Computed values

HgCd5Se2Te4 (P3m1, No. 156) by PET-OMat-S (machine-learned potential) => elastic constant C44 11.77 GPa, Poisson's ratio (Hill average) 0.336, longitudinal speed of sound in a polycrystal 3.071 km/s, transverse speed of sound in a polycrystal 1.526 km/s, elastic Debye temperature 156.9 K